Computed values

NaCeSe4 (P4/nbm, no. 125)
functional: r²SCAN+rVV10
on-site magnetic moment m_Ce: 0.95 Bohr magnetons

Fe5CoSi2 (P-4m2, no. 115)
functional: r²SCAN
on-site magnetic moment m_Co: 1.18 Bohr magnetons
on-site magnetic moment m_Si: -0.08 Bohr magnetons

Cs4La3PuTe8 (R-3m, no. 166)
functional: r²SCAN+rVV10
on-site magnetic moment m_Pu: 4.98 Bohr magnetons

TlNpSn2Cl8 (P-1, no. 2)
functional: r²SCAN+U
on-site magnetic moment m_Np: 3.70 Bohr magnetons

Ba2Sr2In2N (I41/amd)
functional: r²SCAN
on-site magnetic moment m_In: 0.09 Bohr magnetons

KEu4F10 (I4/m, no. 87)
functional: r²SCAN
on-site magnetic moment m_Eu: 6.58 Bohr magnetons

Na2MnSb2S6 (C2/m)
functional: r²SCAN
on-site magnetic moment m_Mn: 3.63 Bohr magnetons

C14H10Au2CuN6 (P21/c, no. 14)
functional: r²SCAN+rVV10
on-site magnetic moment m_Cu: 0.68 Bohr magnetons

SrU(BO3)2 (R-3)
functional: r²SCAN+U
on-site magnetic moment m_U: 1.71 Bohr magnetons

Ca4EuO(BO3)3 (Cm)
functional: r²SCAN
on-site magnetic moment m_Eu: 5.93 Bohr magnetons

C36H42Cr (C2, no. 5)
functional: r²SCAN+rVV10
on-site magnetic moment m_Cr: 1.93 Bohr magnetons

Y6Zn2S (P21/c, no. 14)
functional: r²SCAN
on-site magnetic moment m_Zn: -0.07 Bohr magnetons